Within DFT-PBEsol, ScInN2 in R-3m (+2% biaxial strain in the (0001) plane) is found to have a volume of 12.2 Å³ per atom.

ZnGaAlO4 in Imma (+4.5% biaxial strain in the (100) plane) was studied in DFT-r2SCAN, where its volume equals 10.5 Å³ per atom.